DFT results

C4H20Cl6Ir2O6 (P-1), +3% uniaxial strain along [100] by rVV10 (remark: doubtful) → harmonic mean of the directional hole effective masses 8.764 m0
Sc2SnGeSb2Te8 (Pm, #6) by vdW-DF2 (remark: doubtful: it includes the strain energy of another functional's geometry) → E_form -0.45 eV per atom